DFT results

reaction Al(N(CH3)2)(dmap)* → Al(dmap)* + N(CH3)2* on Al-terminated Ni2Al3(10-11), dmap: 1-dimethylamino-2-propoxide by rev-vdW-DF2 -> Al-N separation at the saddle point for the dissociating bond 3.00 Å, modulus of the imaginary harmonic frequency of the transition structure on a rigid slab 119 1/cm, net adsorbate charge at the transition state from Bader analysis -1.10 e, ΔE_ZPE‡ for the forward reaction -0.06 eV
reaction Al(N(CH3)2)(acac)* → Al(acac)* + N(CH3)2* on Al/Cu-terminated θ-CuAl2(101), acac: acetylacetonate by rev-vdW-DF2 -> Al-N separation at the saddle point for the dissociating bond 3.20 Å, modulus of the imaginary harmonic frequency of the transition structure on a rigid slab 139 1/cm, net adsorbate charge at the transition state from Bader analysis 0.07 e, ΔE_ZPE‡ for the forward reaction -0.02 eV